Computed values

Formula, Symmetry, System, Method, Theoretical electronic band gap [eV], experiment
beta-cristobalite silica, I-42d, sheared by +2.25% between the [100] and [001] axes, GLLB-SC, 10.3, unstrained SiO2 (phase not stated): band gap 9.0 eV (300 K)
GeS2Sr, P4/mmm, -, GAM, 1.1, -
barium antimonide (BaSb3), P21/c, -1.2% (001) biaxial strain, r²SCAN, 0.7, -
AlAs4In5P2, P4mm, -2% axial strain in the [110] direction, GGA-PBEsol, 0.0, -